{"formula": "(110) Cu1 O2 Zn1 surface", "sg": "No. 51", "case": "thickness t = 7.9 Å", "xc": "PBEsol+D3(BJ)", "remark": "doubtful: it includes the strain energy of another functional's geometry", "surface energy [J/m2]": 1.09}
{"formula": "Nb2 Ta1 W2 Zr1", "sg": "No. 51", "xc": "MACE-MPA-0 (machine-learned potential)", "volume [Å³/atom]": 18.8}
{"formula": "Ba4 Pb3 S8 Sn1", "sg": "No. 1", "xc": "PBE", "volume [Å³/atom]": 31.5}
{"formula": "(001) β-Co surface", "case": "thickness t = 12.2 Å", "xc": "PBEsol", "magnetic moment [μB/atom]": 1.67}
{"formula": "(010) orthorhombic SrF2 surface", "case": "thickness t = 5.7 Å", "xc": "HSE06@PBE", "electron affinity [eV]": 1.05}
{"formula": "MgPbSeTe", "sg": "R3m", "case": "neutral Se vacancy, 28-atom cell, from the pure elements", "xc": "PBE", "formation energy [eV]": 2.52}
{"formula": "Sc2InAlN4", "sg": "Pmm2", "case": "neutral Al-on-In antisite, 32-atom cell", "xc": "vdW-DF2", "theoretical widest gap near the Fermi level [eV]": 1.322, "theoretical gap between filled and empty levels [eV]": 1.322}
{"formula": "Bi4 Se3 Te3", "case": "two-dimensional crystal", "xc": "r2SCAN", "ionization potential [eV]": 5.89}
{"formula": "Ga1 N1 P1 Sc1", "sg": "No. 119", "xc": "PBE", "density [g/cm³]": 4.449, "mean distance to the nearest neighbour [Å]": 2.178, "lattice constant a [Å]": 4.963, "lattice constant c [Å]": 9.677, "mean distance from N to its 6 nearest neighbours [Å]": 2.360, "mean distance from P to its 6 nearest neighbours [Å]": 2.594}
{"formula": "gamma-InSe", "case": "Cd atom occupying an In lattice site (site 1 of 2), site fraction 1/14", "xc": "PET-OMat-S+D3(BJ) (machine-learned potential)", "substitution energy [eV]": 0.43}
{"formula": "(100) As2 Ga3 P1 surface", "sg": "No. 44", "case": "thickness t = 7.9 Å", "xc": "PBE", "remark": "doubtful: it includes the strain energy of another functional's geometry", "surface energy [J/m2]": 0.64}
{"formula": "MnNiAs", "sg": "F-43m", "case": "(110) surface, 4.0 Å film", "xc": "LDA", "remark": "doubtful: it includes the strain energy of another functional's geometry", "surface energy [J/m2]": 1.78}
{"formula": "Hf4Zr2Ni3Pt3Ge6", "sg": "Pmm2", "xc": "PBEsol", "hole mass (harmonic mean over directions) [m_e]": 0.497, "energy of mixing from Zr2NiPtGe2 and Hf2NiPtGe2 in the P-4m2 structure [meV/atom]": -1.420}
{"formula": "MnPBr", "sg": "Pca21", "xc": "PBE", "remark": "not the ground state", "density of states within about 0.4 eV of the Fermi level [states/eV per atom]": 0.661, "spin polarisation near the Fermi level [%]": -71.65, "largest spin moment on one atom [μB]": 1.141}
{"formula": "ScInN2", "sg": "P3m1", "case": "(11-20) surface, 7.1 Å film", "xc": "LDA", "surface energy [J/m2]": 1.75}
{"formula": "scheelite-type SrMoO4", "sg": "I41/a", "case": "(001) surface, 6.1 Å film", "xc": "PBE", "surface energy [J/m2]": 0.36}
{"formula": "C1 Ge2 Si2 Sn1", "sg": "No. 156", "case": "B atom occupying a C lattice site, site fraction 1/4", "xc": "BLYP+D3(BJ)", "remark": "doubtful: it includes the strain energy of another functional's geometry", "substitution energy [eV]": -0.65}
{"formula": "(10-10) wurtzite AlP surface", "case": "thickness t = 6.7 Å", "xc": "AM05", "surface energy [J/m2]": 0.82}
{"formula": "S3 Se3 Sn2 Ta1", "case": "neutral Se-site vacancy (site 1 of 3) in a sheet, 27-site supercell", "xc": "PBE", "remark": "doubtful", "work function [eV]": 5.34}
{"formula": "Al1 B1 Sb2", "sg": "No. 160", "xc": "PBE", "lattice constant a [Å]": 4.048, "lattice constant c [Å]": 20.41}
{"formula": "scotlandite (PbSO3)", "case": "(010) surface plane, thickness t = 10.6 Å", "xc": "HSE06@PBE", "electron affinity [eV]": 2.68}
{"formula": "S1 Te5 W3", "sg": "No. 8", "xc": "rev-vdW-DF2", "volume [Å³/atom]": 24.5}
{"formula": "MoCo2B4", "sg": "Immm", "case": "(001) surface, 12.3 Å film", "xc": "LDA", "theoretical band gap [eV]": 0.00}
{"formula": "Al4 Cu1 Pt1", "sg": "No. 166", "case": "Ga atom occupying an Al lattice site (10-fold site), site fraction 1/16", "xc": "PBE", "remark": "doubtful: it includes the strain energy of another functional's geometry", "substitution energy [eV]": 0.23}